Simulation summary

crystal  case  theory  remark  result
Si(100)-(2×1), with one F on each dimer atom  etch step (*Si)2(*SiF)Si• + CF3I(g) → (*Si)2(*SiF)SiI + CF3(g) (the dangling bond taking I from CF3I), 1.18 nm² cell  HSE06-D3(BJ)//r²SCAN+rVV10  its k-points omit Γ, so the gap may be too wide  computed band gap of the thin slab before the reaction step, including surface states 1.44 eV; energy of the highest occupied state of the initial slab, referenced to vacuum -6.73 eV; E_LUMO (slab, before reaction, vs. vacuum) -5.29 eV; computed gap between the highest occupied and lowest unoccupied levels of the thin slab, surface states included, after the step and loss of any gaseous product 1.89 eV; slab HOMO energy vs. vacuum after reaction, with any gas-phase product removed -6.89 eV; E_LUMO − E_vac of the slab (after the step, any gaseous product desorbed) -5.00 eV
amorphous SiO2 with 4.1 OH per nm²  etch step (*O)2SiF2 + PF5(g) → (*O)SiF3 + *OPF4 (PF5 breaking the Si-O back bond; once the site has reacted with 1 HF), at the Si that starts bonded to F at 1.57, F at 1.58, O at 1.59 and O at 1.61 Å, whose 1.59 Å bond breaks, 1.45 nm² cell  r²SCAN+rVV10  one patch of a glass that a learned potential made; one site of one small amorphous model; the surface is metastable, as it has a lower form  computed band gap of the thin slab before the reaction step, including surface states 6.33 eV; computed thin-slab band gap including surface states at the transition state 6.26 eV; computed Eg of the thin slab with adsorbed products, surface states included 6.42 eV